Simulation summary

At the r²SCAN+rVV10 with HSE06 band edges level, the barium self-interstitial (Ba_{i}) in Ba2SeS (R-3m) (at the allowed chemical potentials that minimize its formation energy) (remark: further charges may be stable) shows a formation energy (charge +2, Fermi level at VBM) of -1.65 eV and a formation energy (charge +1, Fermi level at VBM) of 1.06 eV.

At the r²SCAN+rVV10 level, Al and Ga on each other's sites in Ga7AlSb8 (F-43m) (charge: 0) shows an energy required to interchange two atoms on nearby lattice sites of -0.01 eV.